Computed values

When ordered Si0.5Ge0.5 [P-6m2, #187] (+0.8% strain applied along the [11-20] axis) is calculated with DFT-PBE, the lowest zone-centre optic mode frequency (negative when imaginary) is 50.22 cm-1.
When a nanosheet of TaInPCl (-1.5% in-plane biaxial strain) is calculated with MACE-MPA-0 (machine-learned potential), the lowest zone-centre optic mode frequency (negative when imaginary) is 26.47 cm-1.
When ScTaGa2 [Pmm2] is calculated with PET-OMAD-S (machine-learned potential), the lowest zone-centre optic mode frequency (negative when imaginary) is 31.90 cm-1.
When chalcopyrite copper gallium telluride (biaxial ε∥ = +1.6%, (001) plane) is calculated with DFT-PBE, the lowest zone-centre optic mode frequency (negative when imaginary) is 56.29 cm-1.
When niobium iron antimonide half-Heusler (sheared by +4.5% between the [001] and [110] axes) is calculated with DFT-PBEsol, the lowest zone-centre optic mode frequency (negative when imaginary) is 208.3 cm-1.
We ran DFT-PBEsol on ordered Ge0.25Si0.75 [R3m, #160] and found that its lowest zone-centre optic mode frequency (negative when imaginary) is 88.69 cm-1.
We ran PET-OMat-S (machine-learned potential) on CdNiS2 [R3m, #160] and found that its lowest zone-centre optic mode frequency (negative when imaginary) is 54.88 cm-1.
When IrCoSi2 [P2_1, #4] is calculated with DFT-PBEsol, the lowest zone-centre optic mode frequency (negative when imaginary) is 114.5 cm-1.
When Hf5Al2C3 [R-3m, #166] is calculated with SevenNet-l3i5 (machine-learned potential), the lowest zone-centre optic mode frequency (negative when imaginary) is 37.68 cm-1.
We ran DFT-PBE on IrCo3Si4 [R3, #146] (biaxial ε∥ = -1%, (0001) plane) and found that its lowest zone-centre optic mode frequency (negative when imaginary) is 138.9 cm-1.
We ran MACE-MPA-0 (machine-learned potential) on Sn4SiGe3N8 [P1, #1] and found that its lowest zone-centre optic mode frequency (negative when imaginary) is 62.30 cm-1.
When In2GaAlO6 [P-6m2, #187] (at 4 GPa) is calculated with DFT-r2SCAN, the lowest zone-centre optic mode frequency (negative when imaginary) is 92.97 cm-1.
We ran DFT-PBEsol on CaF2-type nickel disilicide (-2% strain applied along the [110] axis) and found that its lowest zone-centre optic mode frequency (negative when imaginary) is 305.4 cm-1.
When La2TiFeO6 [P4/mmm, #123] is calculated with CHGNet 0.3.0 (machine-learned potential), the lowest zone-centre optic mode frequency (negative when imaginary) is -107.8 cm-1.
When KLaTi2O6 [Amm2, #38] is calculated with DFT-PBE, the lowest zone-centre optic mode frequency (negative when imaginary) is 59.30 cm-1.
We ran DFT-PBE on Ti2AlC MAX phase [P6_3/mmc, #194] (at 9 GPa) and found that its lowest zone-centre optic mode frequency (negative when imaginary) is 104.7 cm-1.
When HfZrCuAl [F-43m, #216] is calculated with PET-OMat-S (machine-learned potential), the lowest zone-centre optic mode frequency (negative when imaginary) is 109.0 cm-1.
We ran PET-OMAD-S (machine-learned potential) on SrAuSi3 [I4mm, #107] and found that its lowest zone-centre optic mode frequency (negative when imaginary) is 99.48 cm-1.
When Cd3B2Si3C2 [P-6m2, #187] is calculated with PET-OMAD-S (machine-learned potential), the lowest zone-centre optic mode frequency (negative when imaginary) is -164.3 cm-1.
We ran PET-OMat-S (machine-learned potential) on Al2AsSb [P3m1] (-1% biaxial strain in the (0001) plane) and found that its lowest zone-centre optic mode frequency (negative when imaginary) is 56.02 cm-1.
When GaAl2As3 [I-4m2] (-2% biaxial strain in the (001) plane) is calculated with DFT-PBE, the lowest zone-centre optic mode frequency (negative when imaginary) is 77.44 cm-1.
When selenium [P3_121, #152] (biaxial ε∥ = +2.4%, (0001) plane) is calculated with revPBE+D3(BJ), the lowest zone-centre optic mode frequency (negative when imaginary) is 131.0 cm-1.
We ran SevenNet-l3i5 (machine-learned potential) on LiRh [P-6m2, #187] (biaxial ε∥ = -1%, (0001) plane) and found that its lowest zone-centre optic mode frequency (negative when imaginary) is 124.2 cm-1.
We ran DFT-PBEsol on CsBr2F [P4/mmm, #123] and found that its lowest zone-centre optic mode frequency (negative when imaginary) is -34.28 cm-1.
When Co2PtGe [Fm-3m] is calculated with DFT-PBE, the lowest zone-centre optic mode frequency (negative when imaginary) is 140.7 cm-1.
We ran PET-OMAD-S (machine-learned potential) on Pt2InBi [Pmn21] (remark: doubtful: it relaxed to a cell whose proportions differ from the given one's by over 8%) and found that its lowest zone-centre optic mode frequency (negative when imaginary) is 53.23 cm-1.
We ran DFT (LDA) on Al2TeSe [P-6m2] and found that its lowest zone-centre optic mode frequency (negative when imaginary) is 14.71 cm-1.
When CuPt-ordered In2PAs [R3m] (+1% biaxial strain in the (0001) plane) is calculated with MACE-MPA-0 (machine-learned potential), the lowest zone-centre optic mode frequency (negative when imaginary) is 52.94 cm-1.
We ran optB88-vdW on LiBaF3 [Pm-3m] and found that its lowest zone-centre optic mode frequency (negative when imaginary) is 150.3 cm-1.
When mercury peroxide [Pa-3, #205] is calculated with MACE-MPA-0 (machine-learned potential), the lowest zone-centre optic mode frequency (negative when imaginary) is 37.99 cm-1.
When ordered Cd0.2Mg0.8S [R3m, #160] is calculated with PET-MAD-S 1.6 (machine-learned potential), the lowest zone-centre optic mode frequency (negative when imaginary) is 39.76 cm-1.
We ran PET-MAD-S 1.6 (machine-learned potential) on NbMoN2 [P-3m1, #164] and found that its lowest zone-centre optic mode frequency (negative when imaginary) is 162.8 cm-1.